First-principles data

At the PBEsol ΔSCF on r2SCAN+rVV10 geometries level, an O atom (in CHO2; bonded to C, and to Ga of the surface; accepting an H bond from O) of reacted HCOOH (split into CHO2 (on Ga) and H (on O)) on hydroxylated (010) face of beta-Ga2O3 bearing 5.8 terminal and 5.8 bridging OH groups per square nanometer (adsorbate coverage of 0.73 per nm²) (remark: not checked against measurements; other products may be lower) shows an O 1s binding energy shift relative to O bonded to C in gas-phase HCOOH of -1.75 eV.
According to HSE06 hybrid DFT, the N-Zn pair (NO–ZnAl) in α-Al2O3 (space group R-3c, No. 167) (charge 0, spin 1, about C1 symmetry, nucleus: O with 3 Al at 1.83 to 1.93 Å and 1 Zn at 2.14 Å, 2.68 Å from the atom with the most spin) has a spin-up minus spin-down p occupation in the atom's PAW sphere of 0.062 electrons.